Simulation summary

compound, space group, system, method, remark, result
CoNbP (010), "Pnma, no. 62", 7.1 Å film, r2SCAN meta-GGA, -, γ_surf 2.66 J m⁻²
MoTi4 (010), "P21/m, no. 11", 8.7 Å film, DFT (PBEsol), -, vacuum work function 4.36 eV
Hg2CdSSe2, "Cmc21, no. 36", -, PET-OMAD-S (machine-learned potential), -, enthalpy of formation -0.33 eV per atom
Sc2Te, "C2/m, no. 12", -, PET-MAD-S 1.6 (machine-learned potential), -, "Hill-averaged shear modulus GH 22.32 GPa; aggregate Young's modulus Y (VRH) 57.64 GPa; VRH Poisson's ratio 0.291; polycrystalline longitudinal sound velocity 4.078 km s⁻¹; speed of sound (shear waves, polycrystal) 2.213 km s⁻¹; Debye temperature ΘD from the average sound velocity 246.8 K"
NbS2F2, "P-1, no. 2", "2D slab, 2 layers", HSE06+D3, -, CBM depth below vacuum 3.30 eV
potassium uranate (001), "I4/mmm, no. 139", 19.8 Å film, HSE06 hybrid DFT, -, CBM depth below vacuum 0.85 eV
InHgAsSe, "R3m, no. 160", "Ti replacing In (TiIn), 1 in 7", DFT-LDA, doubtful: it includes the strain energy of another functional's geometry, substitution energy 0.14 eV
AgNiPt4 (110), "P4/mmm, no. 123", 5.8 Å film, DFT-LDA, doubtful: it includes the strain energy of another functional's geometry, γ_surf 2.62 J m⁻²
PtTi2 (100), "I4/mmm, no. 139", 9.4 Å film, r2SCAN meta-GGA, -, vacuum work function 3.74 eV
Cu5AgSn2Sb2, Pm, -, PET-OMat-S (machine-learned potential), -, bulk modulus B0 80 GPa
NiPdCaSrAs4, "P1, no. 1", -, r2SCAN meta-GGA, -, avg. distance from Ca to its 15 NNs 3.321 angstrom
MnKF2Cl2, "C2/m, no. 12", "neutral missing K atom (VK), 24-atom cell", vdW-DF-C09, not the ground state, total spin magnetic moment of the cell 15 μ_B; maximum spin magnetic moment on a single atom 3.448 μ_B
Cd3LiCsO4 (010), "Cm, no. 8", 3.7 Å film, HSE06 hybrid DFT, -, calculated Eg^dir 2.630 eV
Zn2Cd4Mg2PTe7, "Cm, no. 8", close pair, HSE06 hybrid DFT, doubtful: it includes the strain energy of another functional's geometry, pair interaction energy (negative = attractive) -0.127 eV
RbBeI3, C2/m, "(001) surface, 18.0 Å film", DFT (PBEsol), -, CBM depth below vacuum 1.71 eV
LiH3NI, P21, "Na substituting for Li, 1 in 12", HSE06+D3, -, calculated maximum gap around the Fermi energy 5.165 eV; calculated electronic gap between occupied and empty levels 5.165 eV
Cu2AgMg3, "P4/mmm, no. 123", "neutral missing Cu atom (VCu), 24-atom cell, from the pure elements", r²SCAN+SOC, doubtful: it includes the strain energy of another functional's geometry, defect formation energy 0.54 eV
Hf3Si2, P4/mbm, "Ru substituting for Hf (4-fold site), 1 in 24", DFT (PBEsol), -, density of electronic states g(E) within roughly 0.4 eV on either side of the Fermi level 0.629 states/eV per atom
Nb5Ta7, "Cmmm, no. 65", "vanadium replacing Nb (site 3 of 3), 1 in 10", HSE06 hybrid DFT, -, density of electronic states g(E) within roughly 0.4 eV on either side of the Fermi level 1.129 states/eV per atom
BiScSe3, "R3m, no. 160", "Ti replacing Sc (TiSc), 14.3% Ti", vdW-DF-cx, -, total spin magnetic moment of the cell 0.999 μ_B; maximum spin magnetic moment on a single atom 0.771 μ_B
GaIn7P8, "Cm, no. 8", "Ge replacing P (GeP) (site 5 of 8), 1 in 16", HSE06 hybrid DFT, -, calculated maximum gap around the Fermi energy 0.737 eV; calculated electronic gap between occupied and empty levels 0.000 eV
CaHgO2, P63/mmc, -, HISS, -, conduction-band effective mass 0.77 m₀
GaNiPt4 (100), "Cmmm, no. 65", 7.8 Å film, BLYP, doubtful: it includes the strain energy of another functional's geometry, γ_surf 1.26 J m⁻²
MgCa5S6, "C2/m, no. 12", "neutral Li at an interstitial site (Li_i), 36-atom cell, from the pure elements", MS0, doubtful: it includes the strain energy of another functional's geometry, defect formation energy 1.41 eV